Calculated properties

Crystal; Case; Theory; Remark; Thermochemical threshold energy at 0 K [eV]
the gas-phase ion-pair formation e⁻ + BMe2(Me-amd) → BMe2⁺ + Me-amd⁻ + e⁻; Me-amd: N,N'-dimethylacetamidinato; B2GP-PLYP-D3(BJ)//ωB97X-D3(BJ); not checked against measurements; 9.40